First-principles data

Within LDA, VPd2Au2 (space group I4/mmm) is found to have a D(E) averaged from about 0.2 eV below to about 0.2 eV above EF of 0.883 states/eV per atom. A neutral In vacancy in Sc3InO (space group Pm-3m) (35-atom cell, from the pure elements) was studied in PBEsol, where its E_f equals 3.64 eV.